Calculated properties

TaNi4Al5 (space group P4/mmm) / PBEsol / cell volume per atom 13 Å³/atom